{"compound": "orthorhombic Al₄InAs₃P₂", "space_group": "Imm2, #44", "method": "WC", "calculated VBM–CBM gap [eV]": 1.16}